Computed values

Task: estimate the r²SCAN with spin-orbit coupling result for monoclinic Sr2PbO3 (space group C2).
Answer: r2SCAN Rashba coefficient αR at the CBM 0.32 eV Å, fraction of the CBM spin texture along a single axis (r2SCAN) 97 %, overall proportion of CBM spin polarization along one axis from r2SCAN 97 % and valley splitting at the valence band maximum (r2SCAN) 0.000 meV

Q: What does r²SCAN with spin-orbit coupling give for rhombohedral ordered BiIn0.5Al0.5Se3 (space group R3m)?
A: The r2SCAN Rashba coefficient αR at the CBM is 1.84 eV Å, the fraction of the CBM spin texture along a single axis (r2SCAN) is 50 %, the overall proportion of CBM spin polarization along one axis from r2SCAN is 50 % and the valley splitting at the valence band maximum (r2SCAN) is 0.000 meV.

Q: What does r²SCAN with spin-orbit coupling give for orthorhombic CsBiF4 (space group Cmc21)?
A: The r2SCAN Rashba coefficient αR at the CBM is 0.98 eV Å, the fraction of the CBM spin texture along a single axis (r2SCAN) is 100 %, the overall proportion of CBM spin polarization along one axis from r2SCAN is 100 % and the valley splitting at the valence band maximum (r2SCAN) is 0.000 meV.

Task: estimate the r²SCAN with spin-orbit coupling result for monoclinic ordered CuGaSe1.5S0.5 (space group C2).
Answer: r2SCAN Rashba coefficient αR at the CBM 0.21 eV Å, fraction of the CBM spin texture along a single axis (r2SCAN) 69 %, overall proportion of CBM spin polarization along one axis from r2SCAN 69 % and valley splitting at the valence band maximum (r2SCAN) 0.000 meV

Q: What does r²SCAN with spin-orbit coupling give for triclinic MgGa2Te2Se2 (space group P1)?
A: The r2SCAN Rashba coefficient αR at the CBM is 0.28 eV Å, the fraction of the CBM spin texture along a single axis (r2SCAN) is 61 %, the overall proportion of CBM spin polarization along one axis from r2SCAN is 61 % and the valley splitting at the valence band maximum (r2SCAN) is 0.000 meV.